Computed values

Compound, Symmetry, System, Theory, Remark, Result
InAl3P2As2, Cm, "(010) surface, 10.0 Å film", mTASK, -, electron affinity 3.8 eV
rhombohedral Ga4Bi3SbS8, R-3m, -, PBE0, doubtful: it includes the strain energy of another functional's geometry, alloy formation enthalpy from the R-3m parent compounds GaBiS2 and GaSbS2 0.404 meV/atom
monoclinic Ga5AlAs3Sb3, Cm, "neutral F interstitial defect, 36-atom host supercell", DFT (r2SCAN), -, largest displacement magnitude among host-lattice atoms 0.440 angstrom
tetragonal Pd9GaSn2, P4/mmm, "Zn substituting for Pd (site 4 of 4), with 5.56% zinc", DFT (r2SCAN), -, length of lattice vector c 11.92 angstrom; average distance from the dopant site to its 12 nearest neighbors 2.776 angstrom; atomic volume change ΔΩ/Ω_0 -0.090 %